Calculated properties

* a 4-atom Ni cluster on monolayer MoTe2, lowest form found, unreacted with the surface: HSE06+D3(BJ)//r2SCAN+rVV10 (remark: the same calculation in r2SCAN+rVV10 missed its lab check; an atom lies within the surface; includes the cost of raising sunken adatoms to the surface; rests on an intact structure that is metastable against reacting with the surface; the flat form isn't level) island binding energy per atom with respect to well-separated adatoms (> 0 if bound) -0.29 eV
* Ni_4 on clean TaC(100), lowest-lying isomer found, unreacted with the support: RPBE (remark: the same calculation in r2SCAN+rVV10 missed its lab check) island binding energy per atom with respect to well-separated adatoms (> 0 if bound) 0.67 eV, single-atom removal energy, referenced to an isolated adatom on the surface 1.00 eV, E_f/atom, referenced to the bulk metal 0.47 eV, Eb = (E_slab + n E_atom − E_cluster/slab)/n 3.66 eV, energy to split into supported clusters of 2 and 2 atoms 0.84 eV
* Bi cluster with 4 atoms on a free-standing MoS2 single layer containing V_S at one in 16 top S sites, lowest-lying isomer found, unreacted with the support: GGA-PBEsol (remark: the same calculation in r2SCAN+rVV10 missed its lab check; each separated part has a vacancy of its own) island binding energy per atom with respect to well-separated adatoms (> 0 if bound) -0.73 eV, single-atom removal energy, referenced to an isolated adatom on the surface -0.06 eV, energy to split into supported clusters of 2 and 2 atoms 1.05 eV
* cluster of 2 magnesium atoms on the molybdenum (110) surface with half a monolayer of oxygen ordered (2×1) in threefold hollow sites, lowest-energy isomer located, incl. any surface reaction: GGA-PBEsol (remark: the same calculation in r2SCAN+rVV10 missed its lab check; it reacts with the surface, and a lower structure may well be missing) island binding energy per atom with respect to well-separated adatoms (> 0 if bound) 0.11 eV, E_f/atom, referenced to the bulk metal -0.35 eV, Eb = (E_slab + n E_atom − E_cluster/slab)/n 2.07 eV